* InMe3 adsorbed on amorphous HfO2 with 6.7 F per nm², coverage 0.84 per nm², intact: r2SCAN+rVV10 (remark: not checked against measurements; one small patch, and a learned potential made the glass; the surface is metastable, as it has a lower form) adsorption energy (negative if bound) -1.30 eV
* amorphous phase of In-Ga-Zn-O with 1:3:2 cation stoichiometry, Ga atom (bonded to 4 O; 3.62 Å from the defect) at an O vacancy (charge +2; the missing O was bonded to 1 Ga and 2 Zn; nearest metals Zn at 2.4 Å, Zn at 2.6 Å, Ga at 2.8 Å, Ga at 3.4 Å and Ga at 3.4 Å): r2SCAN (remark: such values missed their lab check; a learned potential made the glass) quadrupole coupling C_Q of ⁷¹Ga -15.3 MHz, field-gradient asymmetry η 0.09
* dissociation of adsorbed MoO(OH) into adsorbed MoO₂ and H on Mo(111): harmonic transition-state theory on optB88-vdW//rev-vdW-DF2 (remark: the same calculation in rev-vdW-DF2 missed its lab check on barriers) log10 of the forward rate constant in s⁻¹ (200 °C) 6.4, log10 of the forward rate constant in s⁻¹ (300 °C) 7.6, log10 of the forward rate constant in s⁻¹ (400 °C) 8.4, log10 of the backward rate constant in s⁻¹ (300 °C, per site at unit coverages) 0.4
* bixbyite indium(III) oxide, In vacancy defect (Vac_In), 6-fold O-coordinated In site, mean distance 2.18 Å, total magnetic moment 1 μB for q = -2 and 0 μB for q = -3, metastable configuration for q = -2: r2SCAN (remark: one charge is never the lowest (negative U)) mass-weighted displacement ΔQ between the charge states (-2/-3) 1.17 amu^½ Å, largest displacement of an atom between the charge states (-2/-3) 0.06 Å
* V(SiH₃)Cl₃(g) dissociating to VCl₃(g) and SiH₃(g): CCSD(T)//ωB97X-D3(BJ) (remark: not checked against measurements; some of this molecule's thresholds have a large triples correction) bond dissociation energy at 0 K 1.55 eV
* SiO₂-on-Si₃N₄ structure, interstitial Na (charge +1; 2.9 Å into the amorphous SiO2 from the interface; nearest its centre are Na at 0.0 Å, O at 2.4 Å and O at 2.5 Å) in a stack: PBEsol on HSE06 geometries (remark: atoms' shifts narrowly missed their lab check; one small model of the interface) initial-state O 1s binding-energy shift caused by the defect (one atom 2.4 Å from the defect's centre) 1.13 eV, initial-state O 1s binding-energy shift caused by the defect (one atom 2.5 Å from the defect's centre) 1.05 eV, initial-state O 1s binding-energy shift caused by the defect (one atom 2.6 Å from the defect's centre, the lower in value of 2 sorts there) 1.04 eV, initial-state O 1s binding-energy shift caused by the defect (one atom 2.6 Å from the defect's centre, the higher in value of 2 sorts there) 1.10 eV, initial-state O 1s binding-energy shift caused by the defect (mean over 2 atoms 2.7 Å from the defect's centre) 0.93 eV, initial-state O 1s binding-energy shift caused by the defect (one atom 3.0 Å from the defect's centre) 0.91 eV
* gas-phase dissociative ionization e⁻ + LaCl2(OMe) → LaCl(OMe) + Cl⁺ + 2 e⁻: CCSD(T)//ωB97X-D3(BJ) (remark: not checked against measurements) thermochemical threshold energy at 0 K 18.17 eV
* hydroxylated wurtzite ZnO(0001), with 5.6 bridging OH per nm², band of the rock of CH3 bonded to Si (mixed with the antisymmetric Si-C stretch of CH3 bonded to Si; the 3rd highest in wavenumber of 3 such; 2 modes per cell) at the reacting site after the step O-H* + SiMe3(NMe2) → O-SiMe3* + HNMe2, 1.1 nm² cell: PBEsol (remark: not checked against measurements; the slab has an unscreened polarization field; the product may have lower forms; rough, from few k-points) infrared intensity (per cell, summed over both in-plane directions) 17 km/mol
* gas-phase dissociative electron attachment e⁻ + BCl2(NHtBu) → BCl(NHtBu) + Cl⁻: PBE0-D3(BJ)//ωB97X-D3(BJ) (remark: not checked against measurements) thermochemical threshold energy at 0 K 1.50 eV
* neutral complex [MoF₄(H₂O)₂] in water, octahedral triplet, two unpaired electrons: ωB97M-V/SMD//B3LYP-D4 with no outer waters (remark: a structure keeps a stray imaginary mode) intrinsic atomic orbital charge on Mo 1.90 e, mean intrinsic atomic orbital charge per F ligand -0.58 e, mean intrinsic atomic orbital charge per water ligand 0.22 e, intrinsic atomic orbital charge on the most positive H 0.451 e, spin population on Mo 1.80
* wurtzite GaN (space group P63mc), Al on Ga's site next to interstitial H, charge -1: r2SCAN (remark: such values missed their lab check, which had only other elements) initial-state Ga 2p binding-energy shift from the perfect crystal (mean over 2 atoms 2.3 Å from the defect's centre) -0.67 eV, initial-state Ga 2p binding-energy shift from the perfect crystal (mean over 2 atoms 2.7 Å from the defect's centre) -0.33 eV, initial-state Ga 2p binding-energy shift from the perfect crystal (mean over 2 atoms 3.4 Å from the defect's centre) -0.43 eV, initial-state Ga 2p binding-energy shift from the perfect crystal (one atom 3.5 Å from the defect's centre) -0.33 eV
* InGaZnO₄ (amorphous, bare surface), surface In atom (bonded to 3 O, and to C of the adsorbate; 0.5 Å below the adsorbate-free surface's top heavy atom) beside reacted ZnEt2 (split into C2H5Zn (on O) and C2H5 (on In)), coverage 0.86 × 10¹⁴ cm⁻²: PBEsol ΔSCF on r2SCAN+rVV10 geometries (remark: its lab check passed, but had no case like this; one small patch, and a learned potential made the glass; other products may be lower) core-level In 3d5/2 binding-energy shift (relative to the substrate's own line) -0.09 eV